Simulation summary

SevenNet-l3i5 (machine-learned potential) gives TlInSe₂O₆F₂ (space group Pm, no. 6) (remark: doubtful: the cell and its end members may not have kept one structure) an E_mix (ref. InSeO₃F and TlSeO₃F, both P21/m) of 8.017 meV per atom.